r2SCAN gives a free-standing (110) nanofilm (thickness 1.91 nm) of Ir-Al compound IrAl (Pm$\bar{3}$m, cubic) (9 monolayers, 300 K, transport along [001], projected onto atomic spheres) a proportion of the total ballistic conductance G$_{bal}$ on the Al and Ir atoms of plane 1 from the top of 20.0 %, a proportion of the total ballistic conductance G$_{bal}$ on the Al and Ir atoms of plane 2 from the top of 12.7 %, a proportion of the total ballistic conductance G$_{bal}$ on the Al and Ir atoms of plane 3 from the top of 8.5 %, a proportion of the total ballistic conductance G$_{bal}$ on the Al and Ir atoms of plane 4 from the top of 6.0 % and a proportion of the total ballistic conductance G$_{bal}$ on the Al and Ir atoms of plane 5 from the top of 5.8 %.
r2SCAN predicts that a free-standing 0.75 nm thick (110) film of CoSi2 (Fm-3m) (4 atomic layers, with 5 Cl atoms/nm² adsorbed in an ordered layer on the top face, 300 K, current along [1-10], by projection on atomic spheres) has a relative contribution of adsorbed chlorine to the ballistic conductance of 1.8 %, a proportion of the total ballistic conductance G$_{bal}$ on the Co and Si atoms of plane 1 from the top of 24.1 %, a proportion of the total ballistic conductance G$_{bal}$ on the Co and Si atoms of plane 2 from the top of 19.3 %, a proportion of the total ballistic conductance G$_{bal}$ on the Co and Si atoms of plane 3 from the top of 19.0 % and a proportion of the total ballistic conductance G$_{bal}$ on the Co and Si atoms of plane 4 from the top of 35.9 %.
r2SCAN gives a free-standing (010) nanofilm (thickness 0.41 nm) of titanium disilicide (Fddd, orthorhombic) (a shortest and c longest, 6-atomic-layer slab, Si termination on both sides, each cut 0.72 Å above the next Ti plane, 300 K, current ∥ [100], atomic-sphere projection) (remark: partly reconstructed from the ideal cut; very sensitive to the Fermi level) a G$_{layer}$/G$_{total}$ (ballistic, layer 1 from the top, Si) of 4.4 %, a G$_{layer}$/G$_{total}$ (ballistic, layer 2 from the top, Ti) of 35.6 %, a G$_{layer}$/G$_{total}$ (ballistic, layer 3 from the top, Si) of 2.4 %, a G$_{layer}$/G$_{total}$ (ballistic, layer 4 from the top, Si) of 3.1 %, a G$_{layer}$/G$_{total}$ (ballistic, layer 5 from the top, Ti) of 52.2 % and a G$_{layer}$/G$_{total}$ (ballistic, layer 6 from the top, Si) of 2.3 %.
r2SCAN predicts that a free-standing 0.69 nm thick (112) film of Al3Ti (I4/mmm) (D022 structure, 3 atomic layers, 300 K, current along [11-1], by projection on atomic spheres) (remark: magnetic here, unlike the bulk, perhaps spuriously; functionals differ widely on its moments) has a proportion of the total ballistic conductance G$_{bal}$ on the Al and Ti atoms of plane 1 from the top of 36.2 % and a proportion of the total ballistic conductance G$_{bal}$ on the Al and Ti atoms of plane 2 from the top of 27.6 %.
r2SCAN predicts that a free-standing 0.98 nm diameter [100] nanowire of Rh (Fm-3m) (21 atoms per repeat, 300 K, current along the wire, by projection on atomic spheres) (remark: magnetic here, unlike the bulk, perhaps spuriously; functionals differ widely on its moments) has a relative contribution of under-coordinated atoms to the ballistic conductance of 82.0 %.
r2SCAN predicts that a free-standing (100) nanofilm (thickness 0.72 nm) of copper (Fm$\bar{3}$m, cubic) (slab of 4 atomic layers, ordered H adlayer (7.8 atoms/nm²) on the top surface, 300 K, transport along [011], projected onto atomic spheres) has a relative contribution of adsorbed hydrogen to the ballistic conductance of 1.9 %, a layer-resolved ballistic conductance fraction (layer 1 from the top) of 25.9 %, a layer-resolved ballistic conductance fraction (layer 2 from the top) of 24.5 %, a layer-resolved ballistic conductance fraction (layer 3 from the top) of 23.6 % and a layer-resolved ballistic conductance fraction (layer 4 from the top) of 24.1 %.
PBEsol gives a freestanding [100]-oriented nanowire, 1.48 nm in diameter, of platinum (Fm$\bar{3}$m, cubic) (periodic cell of 45 atoms, current parallel to the wire at 300 K, weighted by atomic-sphere projections) (remark: the k-mesh may miscount a channel) a relative contribution of under-coordinated atoms to the ballistic conductance of 52.0 %.
r2SCAN gives a free-standing 0.79 nm diameter [0001] nanowire of Pd2Si (P-62m) (12 atoms per repeat, as Pd8Si4, 300 K, current along the wire, by projection on atomic spheres) (remark: very sensitive to the Fermi level) a relative contribution of under-coordinated atoms to the ballistic conductance of 82.0 %.
r2SCAN predicts that a free-standing 2.23 nm thick (110) film of NiAl (Pm-3m) (11 atomic layers, 300 K, current along [001], by projection on atomic spheres) has a proportion of the total ballistic conductance G$_{bal}$ on the Al and Ni atoms of plane 1 from the top of 10.9 %, a proportion of the total ballistic conductance G$_{bal}$ on the Al and Ni atoms of plane 2 from the top of 8.9 %, a proportion of the total ballistic conductance G$_{bal}$ on the Al and Ni atoms of plane 3 from the top of 9.1 %, a proportion of the total ballistic conductance G$_{bal}$ on the Al and Ni atoms of plane 4 from the top of 8.5 %, a proportion of the total ballistic conductance G$_{bal}$ on the Al and Ni atoms of plane 5 from the top of 8.3 % and a proportion of the total ballistic conductance G$_{bal}$ on the Al and Ni atoms of plane 6 from the top of 8.6 %.
r2SCAN predicts that a free-standing (111) nanofilm (thickness 1.89 nm) of scandium trialuminide (Pm$\bar{3}$m, cubic) (slab of 8 atomic layers, ordered F adlayer (3.5 atoms/nm²) on the top surface, 300 K, transport along [10$\bar{1}$], projected onto atomic spheres) has a relative contribution of adsorbed fluorine to the ballistic conductance of 0.9 %, a proportion of the total ballistic conductance G$_{bal}$ on the Al and Sc atoms of plane 1 from the top of 14.5 %, a proportion of the total ballistic conductance G$_{bal}$ on the Al and Sc atoms of plane 2 from the top of 13.6 %, a proportion of the total ballistic conductance G$_{bal}$ on the Al and Sc atoms of plane 3 from the top of 10.6 %, a proportion of the total ballistic conductance G$_{bal}$ on the Al and Sc atoms of plane 4 from the top of 10.6 % and a proportion of the total ballistic conductance G$_{bal}$ on the Al and Sc atoms of plane 5 from the top of 10.4 %.
r2SCAN predicts that a free-standing 0.73 nm thick (010) film of TiSi (Pnma) (4 atomic layers, 300 K, current along [001], by projection on atomic spheres) has a proportion of the total ballistic conductance G$_{bal}$ on the Ti and Si atoms of plane 1 from the top of 34.4 % and a proportion of the total ballistic conductance G$_{bal}$ on the Ti and Si atoms of plane 2 from the top of 15.6 %.
r2SCAN gives a free-standing 0.7 nm thick (110) film of Nb (Im-3m) (3 atomic layers, 300 K, current along [1-1-1], by projection on atomic spheres) a layer-resolved ballistic conductance fraction (layer 1 from the top) of 39.5 % and a layer-resolved ballistic conductance fraction (layer 2 from the top) of 21.0 %.